With SevenNet-l3i5 (machine-learned potential), we obtain for Zn4Si3GeAs8 (C2) a transverse wave speed c_T in a polycrystalline solid of 2.118 km/s and a Θ_D (elastic) of 249.7 K. With SevenNet-0 (machine-learned potential), we obtain for As-site Te (site 1 of 5) in Ga3Al4P2As5 (R3m) (on 1 of 15 sublattice sites) a substitution energy of 0.3 eV. Calculations on Al-site Cd in PtAuAl4 (P4/mmm) (on 1 of 16 sublattice sites) with GGA-PBEsol yield an electronic density of states near the Fermi level (within about 0.4 eV) of 0.360 states/eV per atom. With r²SCAN, we obtain for TiMnRhCo (F-43m) (remark: doubtful: it includes the strain energy of another functional's geometry) a formation energy from the elements of -0.5 eV atom⁻¹. Calculations on the (001) facet of Au8Cu (I4/mmm) (7.9 Å thick layer) with r²SCAN+D3(BJ) yield an E_vac − E_F of 5.0 eV. With r²SCAN, we obtain for a neutral Cu vacancy (next to 4 Al, 2 Cu and 2 V) in VCu5Al2 (Pmmm) (32 atoms per supercell) an average outward displacement of the defect's nearest neighbors of -0.104 Å and a maximum displacement of a host atom from its unrelaxed position of 0.143 Å. With r²SCAN, we obtain for Nb4TeS5 (Cm) an electronic density of states near the Fermi level (within about 0.4 eV) of 0.510 states/eV per atom. Calculations on TiRuBi2O8 (Amm2) with r²SCAN yield a density of 7.370 g/cm^3, a mean nearest-neighbor separation of 1.982 Å, an a-axis length of 5.536 Å, a cell parameter along the b axis of 3.825 Å, a c lattice constant of 14.79 Å and an avg. distance from Ru to its 6 NNs of 1.905 Å. Calculations on W-site Ti (site 2 of 2) in Ta5W2CN6 (P3m1) (25% Ti doping) with GGA-PBEsol yield an electronic density of states near the Fermi level (within about 0.4 eV) of 0.302 states/eV per atom. With HSE, we obtain for the (100) surface of Rb2NbO3F (I4mm) (6.0 Å film) a theoretical band gap E_g of 2.6 eV. Calculations on Fe-site Mn (10-fold site) in Fe6B2Si (Immm) (on 1 of 24 sublattice sites) with SOGGA (remark: doubtful: it includes the strain energy of another functional's geometry) yield a substitution energy of 0.2 eV. With r²SCAN, we obtain for a (100) thin film of ZrAgAl (thickness: approx. 11 Å) an electronic density of states near the Fermi level (within about 0.2 eV) of 0.705 states/eV per atom.